r2SCAN+rVV10 run on rhombohedral Bi2S5Sn (space group R-3m, no. 166) finished: computed smallest valence-to-conduction band separation at the same k-point = 1.60 eV
HSE06 run on KNbMoO6 (space group Cc) finished: computed smallest valence-to-conduction band separation at the same k-point = 4.34 eV
r2SCAN run on orthorhombic Ag2HfO5Si (space group Pnma, no. 62) finished: computed smallest valence-to-conduction band separation at the same k-point = 1.72 eV
r2SCAN+U run on BeMn2F6 (space group C2/c) finished: computed smallest valence-to-conduction band separation at the same k-point = 4.62 eV
HSE06 run on triclinic Br12Cs4Er2GaIn (space group P-1, no. 2) (remark: 4f levels left out) finished: computed smallest valence-to-conduction band separation at the same k-point = 3.69 eV, computed band gap with SOC = 3.61 eV
HSE06+D3 run on monoclinic MoNb2O7 (space group P21/c, no. 14) finished: computed smallest valence-to-conduction band separation at the same k-point = 0.69 eV, D_calc = 5.74 g/cm^3
r2SCAN run on cubic MgMnSn (space group F-43m, no. 216) finished: computed smallest valence-to-conduction band separation at the same k-point = 0.40 eV
r2SCAN+U run on triclinic MgO3Re (space group P-1, no. 2), ISPIN = 1 finished: computed smallest valence-to-conduction band separation at the same k-point = 0.09 eV
r2SCAN+U run on triclinic CrO6V3 (space group P1, no. 1) finished: computed smallest valence-to-conduction band separation at the same k-point = 1.16 eV
r2SCAN run on CuF (space group P3121) finished: computed smallest valence-to-conduction band separation at the same k-point = 1.62 eV
HSE06 run on rhombohedral La8O28Tc3Zr5 (space group R-3m, no. 166) finished: computed smallest valence-to-conduction band separation at the same k-point = 3.14 eV
HSE06 run on Ge2TeO6 (space group P-31m) finished: computed smallest valence-to-conduction band separation at the same k-point = 3.19 eV
r2SCAN+rVV10 run on La2AlSe5 (space group P1) finished: computed smallest valence-to-conduction band separation at the same k-point = 1.39 eV
r2SCAN run on rhombohedral F6NbY (space group R3, no. 146) finished: computed smallest valence-to-conduction band separation at the same k-point = 0.97 eV
HSE06 run on Mg3Sc2Si3O12 (space group Ia-3d) finished: computed smallest valence-to-conduction band separation at the same k-point = 6.48 eV
r2SCAN+rVV10 run on orthorhombic LaSbSe (space group Pnma, no. 62) finished: computed smallest valence-to-conduction band separation at the same k-point = 0.64 eV
r2SCAN+U run on FeCrTi2Si2O10 (space group C2) finished: computed smallest valence-to-conduction band separation at the same k-point = 0.95 eV
HSE06 run on RhSCl (space group P3m1) finished: computed smallest valence-to-conduction band separation at the same k-point = 2.83 eV
HSE06 run on Ca2Si (space group P4/n) finished: computed smallest valence-to-conduction band separation at the same k-point = 1.01 eV [experimental value: Ca2Si (Pnma): band gap = 0.9 eV (298 K, from conductivity slope or optical absorption edge, not stated which)]
r2SCAN+U run on orthorhombic NiO5Sr4 (space group Cmcm, no. 63) finished: computed smallest valence-to-conduction band separation at the same k-point = 1.82 eV
HSE06 run on trigonal CsF6NaPb (space group P312, no. 149) finished: computed smallest valence-to-conduction band separation at the same k-point = 5.80 eV
HSE06 run on tetragonal BaFe2O3 (space group I41/amd, no. 141) finished: computed smallest valence-to-conduction band separation at the same k-point = 2.05 eV
HSE06 run on monoclinic Cr2MnNa2Se6 (space group C2/m, no. 12) finished: computed smallest valence-to-conduction band separation at the same k-point = 0.59 eV
HSE06 run on monoclinic As7O20Te (space group C2, no. 5) finished: computed smallest valence-to-conduction band separation at the same k-point = 1.62 eV, computed band gap with SOC = 1.27 eV